DFT results

DFT (PBE) run on Co2Fe, (0001) film, ~12 Å thick ({111} of the parent cubic lattice), outermost Co replaced by Pt finished: magnetic moment per atom = 1.56 μB per atom
DFT (PBEsol) run on CdSeSnTe [R3m, No. 160], neutral selenium-site vacancy, 28-atom supercell, elemental reference states finished: formation enthalpy = 2.04 eV
DFT (LDA) run on Al2C3Ti5 MAX phase, boron substituting for carbon (site 1 of 2), 16.7% B-doped finished: density of electronic states g(E) within roughly 0.4 eV on either side of the Fermi level = 0.448 states/eV per atom
SCAN run on tetragonal WSi2 [I4/mmm], (001) surface, 15.7 Å film finished: vacuum work function = 4.64 eV [experiment: WSi2 (I4/mmm): work function 4.62 eV]
DFT (PBE) run on Mo2Si10W3(100) surface [C2/m, No. 12], slab thickness = 8.3 Å finished: density of electronic states g(E) within roughly 0.2 eV on either side of the Fermi level = 0.451 states/eV per atom
LDA (VWN) run on chromium(III) oxide chloride (CrOCl) [Pmmn, No. 59] finished: highest spin moment of any atom = 2.607 μB
optB86b-vdW run on Mg5O6Zn [Amm2, No. 38], neutral zinc-site vacancy, 48 atoms/cell finished: highest spin moment of any atom = 0.001 μB
DFT (PBE) run on AuLa(110) surface [Pm-3m, No. 221], slab thickness = 21.0 Å finished: vacuum work function = 2.10 eV